magnesium orthogermanate (space group I-42d, #122) by AM05 (remark: doubtful) → directional harmonic mean hole mass ⟨1/mh*⟩⁻¹ 3.256 m0
Sn2GeSi (space group P3m1) by PBEsol → electronic density of states near the Fermi level (within about 0.2 eV) 0.170 states/eV per atom